First-principles data

HSE06 on r2SCAN geometries run on InGaZnO4 quenched into the amorphous state at 270 K ps⁻¹, O atom (bonded to 1 In and 2 Ga; 2.28 Å from the defect) at interstitial H (charge -1; as H on metal; nearest metals Ga at 1.7 Å, Ga at 1.8 Å, Ga at 2.5 Å, In at 2.8 Å and Ga at 3.2 Å) (remark: such values missed their lab check; a learned potential made the glass; usually not the lowest form at this charge; includes a lasting rearrangement of the glass) finished: NQCC C_Q for ¹⁷O = 5.61 MHz